Calculated properties

When a freestanding (010)-oriented antipolar Pbca HfO2 thin film with a thickness of 6 cation layers (indexed on a 10.0 × 5.2 × 5.0 Å cell, bare) is calculated with r²SCAN+rVV10 (remark: not checked against measurements), the effective coordination number in cation layer 1 from the surface, averaged over both faces is 5.2, the effective coordination number in cation layer 2 from the surface, averaged over both faces is 6.7 and the effective coordination number in cation layer 3 from the surface, averaged over both faces is 6.9.

When a free-standing (001) film of 4 cation layers cut from monoclinic (P21/c) Hf0.5Zr0.5O2 (Hf and Zr in alternate planes, in-plane lattice relaxed, with areas as cut, bare) is calculated with r²SCAN+rVV10 (remark: not checked against measurements; the film left that phase as it relaxed, and what it became depends on the search), the effective coordination number in cation layer 1 from the surface, averaged over both faces is 5.1 and the effective coordination number in cation layer 2 from the surface, averaged over both faces is 6.2.

We ran r²SCAN+rVV10 on a free-standing (101) slab of tetragonal (P42/nmc) ZrO2 with 5 cation layers (indexed on a 3.6 × 3.6 × 5.2 Å cell, with 4 HF taken up on each face per 45 Å² cell) (remark: not checked against measurements) and found that its effective coordination number in cation layer 1 from the surface, averaged over both faces is 5.95, its effective coordination number in cation layer 2 from the surface, averaged over both faces is 6.5 and its effective coordination number in cation layer 3 from the surface, averaged over both faces is 6.5.